Simulation summary

| Crystal | Symmetry | Method | Formation energy [eV/atom] |
|---|---|---|---|
| intermetallic CsRbMgPb | P21/m | DFT (r2SCAN) | -0.24 |
| intermetallic V2MoIn | P4/mmm | DFT (r2SCAN) | -0.05 |
| DBTTF | P2/c | r2SCAN+rVV10 | 0.11 |
| vanadium iron germanide (VFe4Ge) | C2/m | DFT (r2SCAN) | -0.07 |
| intermetallic Pt6CuZn5 | Immm | DFT (r2SCAN) | -0.57 |
| intermetallic MnCoRh6 | P4/mmm | DFT (r2SCAN) | -0.10 |
| Ag5FS2 | Cm | DFT (r2SCAN) | -0.35 |
| NdNpO4 | R-3m | DFT (r2SCAN) | -3.57 |
| chromium vanadium iodide (CrVI4) | P-1 | r2SCAN+U+rVV10 | -0.66 |
| CdSnSbP | Cc | r2SCAN+rVV10 | -0.09 |
| hafnium vanadium phosphide (HfV6P4) | P-6m2 | DFT (r2SCAN) | -0.93 |
| lanthanum iridium germanide (La2IrGe3) | Pmm2 | DFT (r2SCAN) | -0.89 |
| AsC3Sc6 | P21/m | DFT (r2SCAN) | -0.76 |
| intermetallic Sr2Zn3In5 | P-4m2 | DFT (r2SCAN) | -0.37 |
| ScZrCu | I4mm | DFT (r2SCAN) | -0.10 |
| Ti2Ge | I4/mcm | DFT (r2SCAN) | -0.61 |
| CaScBi2 | R-3m | r2SCAN+rVV10 | -0.83 |
| rubidium gold neptunium telluride (Rb2Au2NpTe4) | C2/m | r2SCAN+rVV10 | -0.86 |
| iron protactinium chloride (FePa6Cl15) | I4/mmm | r2SCAN+U+rVV10 | -1.78 |
| intermetallic Sr2ZnIn | Fm-3m | DFT (r2SCAN) | -0.35 |
| intermetallic Zr4NiPd | Cmmm | DFT (r2SCAN) | -0.34 |
| Rb2LiFeH6 | P-3m1 | DFT (r2SCAN) | -0.27 |
| cerium actinium uranium nitride (CeAc2UN4) | P2/m | DFT (r2SCAN) | -1.48 |
| Ba2BiAs | Cmcm | r2SCAN+rVV10 | -1.13 |
| NaPSi | Cmcm | DFT (r2SCAN) | -0.39 |
| barium copper thorium telluride (Ba2Cu2ThTe5) | C2/m | r2SCAN+rVV10 | -1.32 |
| ScSAt | Pmmn | r2SCAN+rVV10 | -1.76 |
| barium magnesium platinum oxide (Ba2MgPtO6) | Fm-3m | DFT (r2SCAN) | -2.10 |
| radium strontium selenide (RaSr5Se6) | C2/m | r2SCAN+rVV10 | -2.34 |
| tantalum tin arsenide (Ta12Sn3As) | Pmmm | DFT (r2SCAN) | -0.11 |
| intermetallic Ti4V3Cr5 | Amm2 | DFT (r2SCAN) | 0.08 |
| strontium diphosphate | C2/m | DFT (r2SCAN) | -2.95 |